PBE+D3(BJ) predicts that a 2D sheet of SbBiSeTe2 (No. 160) (2 ML) (remark: doubtful) has an electron affinity of 4.44 eV.
PBEsol predicts that a (010) slab of scandium indium aluminum nitride (Sc3InAlN5) (No. 8) (4.5 Å thick layer) has an ionization potential of 4.08 eV.
optB88-vdW gives Cu3Zn (P-6m2) a density of states within about 0.4 eV of the Fermi level of 0.303 states/eV per atom.
GFN1-xTB (tight binding) predicts that As substituting for Si (site 1 of 2) in Ge2Si (P3m1) (under +4.5% of biaxial strain in the (0001) plane ({111} on the underlying cubic axes), 1 in 8) has a calculated gap between filled and empty levels of 0.000 eV.